Task: estimate the hybrid DFT (HSE06) result for C5H11F3N2 (space group P-1).
Answer: computed band-gap energy 5.89 eV

Task: estimate the DFT (r2SCAN) result for YTiZn2 (space group P4/mmm).
Answer: avg. spin mag. moment per Ti (own + induced) 1.07 μB

Q: What does DFT (r2SCAN) give for La4YMg5 (space group P4/mmm)?
A: The N_5d(E<sub>F</sub>) of La in states/(eV·La atom) is 1.58, the N_4f(E<sub>F</sub>) of La in states/(eV·La atom) is 0.11 and the N_4d(E<sub>F</sub>) of Y in states/(eV·Y atom) is 1.52.

Q: What does r2SCAN+U give for HTB-iron(III) fluoride (space group #63)?
A: The magnetization M is 0.00 μB/atom.

Q: What does r2SCAN+U give for MnGeO<sub>4</sub> (space group #65)?
A: The dE_g/dP is 31.1 meV/GPa, the computed dE_g/d ln V is -7.72 eV, the computed logarithmic volume derivative of the minimum direct bandgap is -7.72 eV, the fractional change in magnetic moment per fractional change in volume is 0.45 and the inverse volume compressibility is 248 GPa.

Task: estimate the DFT (r2SCAN) result for Pu<sub>2</sub>TcAu (space group #123).
Answer: interband part of Im ε(ω) at a photon energy of 3 eV 17 and interband part of Im ε(ω) at a photon energy of 5 eV 8.3

Task: estimate the DFT (r2SCAN) result for GaHf<sub>4</sub>S<sub>8</sub> (space group #166).
Answer: mean atoms-in-molecules (AIM) basin volume for Ga 21.9 Å3, mean atoms-in-molecules (AIM) basin volume for Hf 12.3 Å3 and mean atoms-in-molecules (AIM) basin volume for S 29.6 Å3

Task: estimate the DFT (r2SCAN) result for RuIr<sub>2</sub>Cu (space group #123).
Answer: NN Ir–Cu separation 2.64 Å and NN Ru–Ir separation 2.66 Å